Computed values

Ni2TeSe3 (space group C2/m) by rev-vdW-DF2 → cell volume per atom 19.1 Å3/atom